Computed values

| crystal | system | theory | remark | molecular adsorption energy (negative if bound) [eV] |
|---|---|---|---|---|
| methylated amorphous SiO₂ with 2.8 Si-CH₃/nm² and 1.4 OH/nm² (model of SiOCH) | Hf(NO3)4 adsorbed, 1.45 nm² periodic slab model | HSE06-D3(BJ)//r2SCAN+rVV10 | not checked against measurements; one patch of a glass that a learned potential made; the slab may have a lower form | -0.98 |
| a-Si₃N₄ surface bearing 4.3 NH₂ groups and 4.3 NH groups per nm² | HfI4 adsorbed on a full inhibitor layer of acetic acid (bound by AcOH + NH2* → C2H3O2* + NH3; 4.3 per nm²), 1.16 nm² periodic slab model | rev-vdW-DF2//r2SCAN+rVV10 | not checked against measurements; one patch of a glass that a learned potential made; the slab has a lower form | -1.05 |
| non-crystalline HfO₂ with 6.7 surface OH groups per square nanometer | MoO2Cl2 adsorbed on a full inhibitor layer of trimethoxy(propyl)silane (bound by Si(nPr)(OMe)3 + H* → SiC5H13O2* + CH4O; 2.5 per nm²), 1.19 nm² periodic slab model | rev-vdW-DF2//r2SCAN+rVV10 | not checked against measurements; one patch of a glass that a learned potential made | -0.34 |
| bare Ru(0001) | bis(ethylcyclopentadienyl)ruthenium adsorbed on a full inhibitor layer of butylphosphonic acid (bound by BuPO3H2 → PC4H10O3* + ½ H2; 5.7 per nm²), 1.57 nm² cell | rev-vdW-DF2//r2SCAN+rVV10 | not checked against measurements; the reference layer relaxed to a lower form | -0.60 |
| clean tungsten (110) surface | Mo(CO)6 adsorbed on a full inhibitor layer of ethanethiol (bound by EtSH → C2H5S* + ½ H2; 6.1 per nm²), 1.48 nm² periodic slab model | r2SCAN+rVV10 | not checked against measurements | -0.36 |